Computed values

| Formula | System | Theory | Average nearest-neighbor distance [Å] | Shortest center-to-vertex distance in the As coordination polyhedron [Å] | d_max from As to its first coordination shell [Å] |
|---|---|---|---|---|---|
| AlAs (aluminum arsenide) | +1.5% biaxial (001) strain at constant perpendicular cell length | r²SCAN | 2.483 | 2.483 | 2.483 |